{"compound": "free-standing (100) slab of monoclinic (P21/c) Hf0.5Zr0.5O2 with 6 cation layers", "system": "alternating Hf and Zr planes, 1 HF adsorbed per 27 Å² cell on each surface", "method": "r2SCAN+rVV10", "remark": "not checked against measurements", "cation interlayer relaxation Δd_1,2 vs. bulk (counted from the surface inward, top and bottom averaged) [%]": 0.5, "cation interlayer relaxation Δd_2,3 vs. bulk (counted from the surface inward, top and bottom averaged) [%]": 0.1, "cation interlayer relaxation Δd_3,4 vs. bulk (counted from the surface inward, top and bottom averaged) [%]": -0.1}
{"compound": "isolated slab with 2 metal-atom layers built from bulk ferroelectric Pca21 HfO2 in the (111) orientation", "system": "P along c, 1 F⁻ adsorbed on the P+ surface and 1 F substituting for O on the P− surface per 45 Å²", "method": "r2SCAN+rVV10", "remark": "not checked against measurements", "interlayer relaxation between cation layers 1 and 2 relative to the bulk (numbered from the positive polar surface) [%]": -0.2}
{"compound": "T-phase (P42/nmc) ZrO2 (110) film with 6 layers of metal ions and vacuum on both sides", "system": "indices based on a 3.6 × 3.6 × 5.2 Å unit cell, -1.5% in-plane biaxial strain, no adsorbates", "method": "r2SCAN+rVV10", "remark": "this method missed its lab check; it may have no barrier to the lower form; only metastable", "cation interlayer relaxation Δd_1,2 vs. bulk (counted from the surface inward, top and bottom averaged) [%]": 2.6, "cation interlayer relaxation Δd_2,3 vs. bulk (counted from the surface inward, top and bottom averaged) [%]": 1.1, "cation interlayer relaxation Δd_3,4 vs. bulk (counted from the surface inward, top and bottom averaged) [%]": 0.7}